3R-NbS$_{2}$, scheme: MBD-FI, parts: layers by HSE06+MBD-FI => E$_{exf}$ (HSE06+MBD-FI) 23.3 meV Å⁻²